Computed values

Ba2OF2 (space group Ibam, #72) was studied in r2SCAN meta-GGA, where its bulk-to-shear modulus ratio equals 2.80, its longitudinal wave velocity equals 3.43 km/s, its shear sound velocity equals 1.68 km/s, its average speed of sound equals 1.89 km/s, its Debye temperature (ΘD) equals 196 K and its minimal lattice thermal conductivity (k_min) equals 0.46 W m-1 K-1.

Within r2SCAN meta-GGA, Pd4Te (palladium telluride) (space group P-42_1c, #114) is found to have a D(EF) of 0.40 per eV per atom.